First-principles data

The reaction O-H* + Hf(NMe2)4 → O-Hf(NMe2)3* + HNMe2 (Hf(NMe2)4 = tetrakis(dimethylamido)hafnium) at a full inhibitor layer of imidazole (bound by imidazole + OH* → C3H3N2* + H2O; 3.3 per nm²), less one molecule per cell, on non-crystalline HfO2 with 6.7 surface OH groups per square nanometer (supercell area of 1.19 nm²) was studied in rev-vdW-DF2//r²SCAN+rVV10 (remark: not checked against measurements; from a constrained structure, not a true saddle; one patch of a glass that a learned potential made), where its transition-state energy (relative to the separated reactants) equals -0.89 eV, its activation barrier (from the adsorbed state) equals 0.16 eV and its shift of the transition-state energy by the inhibitor (inhibited less uninhibited surface, each at its best site) equals 0.78 eV.